{"compound": "Fe2Co3Ni", "space_group": "Cm", "system": "+2.25% biaxial strain in the (100) plane", "method": "EAM (force field)", "energy relative to the unstrained cell [meV/atom]": 7.945, "mean in-plane stress, positive in tension [GPa]": 4.937}
{"compound": "CrMoN₂", "space_group": "#164", "system": "-1.5% (11-20) biaxial strain", "method": "MACE-MPA-0 (machine-learned potential)", "energy relative to the unstrained cell [meV/atom]": 9.553, "mean in-plane stress, positive in tension [GPa]": -11.01}
{"compound": "In₂O₈TaV", "space_group": "#38", "system": "under uniaxial strain of -2.4% in the [010] direction", "method": "DFT (PBEsol)", "energy relative to the unstrained cell [meV/atom]": 3.375, "uniaxial stress, positive in tension [GPa]": -3.094}
{"compound": "ordered Sn₀.₃₇₅Ge₀.₀₆₂₅Si₀.₅₆₂₅", "space_group": "#160", "system": "uniaxial [11-20] strain of -1.5%, laterally clamped", "method": "GFN1-xTB (tight binding)", "energy relative to the unstrained cell [meV/atom]": 1.209, "uniaxial stress, positive in tension [GPa]": -1.144}
{"compound": "ordered CdSe₀.₅S₀.₅", "space_group": "#115", "system": "+1.5% (001) biaxial strain", "method": "SevenNet-0 (machine-learned potential)", "energy relative to the unstrained cell [meV/atom]": 1.514, "mean in-plane stress, positive in tension [GPa]": 0.575}
{"compound": "β-Fe₂O₅P", "system": "-1% (001) biaxial strain", "method": "MACE-MPA-0 (machine-learned potential)", "energy relative to the unstrained cell [meV/atom]": 1.680, "mean in-plane stress, positive in tension [GPa]": -2.346}
{"compound": "Cu₃N", "space_group": "#221", "system": "under uniaxial strain of -2.4% in the [001] direction", "method": "PET-MAD-S 1.6 (machine-learned potential)", "energy relative to the unstrained cell [meV/atom]": 6.820, "uniaxial stress, positive in tension [GPa]": -6.937}
{"compound": "GeHfO₇Y₂", "space_group": "#8", "system": "under uniaxial strain of +0.8% in the [010] direction", "method": "DFT (PBEsol)", "energy relative to the unstrained cell [meV/atom]": 0.125, "uniaxial stress, positive in tension [GPa]": 0.461}
{"compound": "CdS₃Zn₂", "space_group": "#156", "system": "under uniaxial strain of +1.5% in the [11-20] direction", "method": "Stillinger-Weber (force field)", "energy relative to the unstrained cell [meV/atom]": 1.596, "uniaxial stress, positive in tension [GPa]": 1.633}
{"compound": "Pb₃S₂Se₃Sn₂", "space_group": "#160", "system": "+3% biaxial strain parallel to (001), zero out-of-plane strain", "method": "DFT (PBEsol)", "energy relative to the unstrained cell [meV/atom]": 14.39, "mean in-plane stress, positive in tension [GPa]": 2.554}
{"compound": "Si₄TaTi₂Zr", "space_group": "#47", "system": "-3.6% (100) biaxial strain", "method": "PET-OMAD-S (machine-learned potential)", "energy relative to the unstrained cell [meV/atom]": 20.02, "mean in-plane stress, positive in tension [GPa]": -5.659}
{"compound": "layered Li₂MnO₃", "space_group": "#12", "system": "under uniaxial strain of +1.5% in the [100] direction", "method": "MACE-MPA-0 (machine-learned potential)", "remark": "not the ground state", "energy relative to the unstrained cell [meV/atom]": 1.411, "uniaxial stress, positive in tension [GPa]": 3.432}
{"compound": "AsFeGaMn", "space_group": "#4", "system": "+2.25% (010) biaxial strain", "method": "PET-OMat-S (machine-learned potential)", "energy relative to the unstrained cell [meV/atom]": 8.405, "mean in-plane stress, positive in tension [GPa]": 4.418}
{"compound": "GaIn₂O₆Sc", "space_group": "#146", "system": "-1.2% (0001) biaxial strain", "method": "r2SCAN+D3(BJ)", "energy relative to the unstrained cell [meV/atom]": 3.866, "mean in-plane stress, positive in tension [GPa]": -4.547}
{"compound": "Ruddlesden–Popper La₂Li₂O₁₀Ti₃", "system": "+1.5% biaxial strain parallel to (110), zero out-of-plane strain", "method": "PET-OMat-S+D3(BJ) (machine-learned potential)", "energy relative to the unstrained cell [meV/atom]": 4.327, "mean in-plane stress, positive in tension [GPa]": 3.929}
{"compound": "AgCsO", "space_group": "#139", "system": "under uniaxial strain of +1.5% in the [100] direction", "method": "DFT (PBEsol)", "energy relative to the unstrained cell [meV/atom]": 0.514, "uniaxial stress, positive in tension [GPa]": 0.469}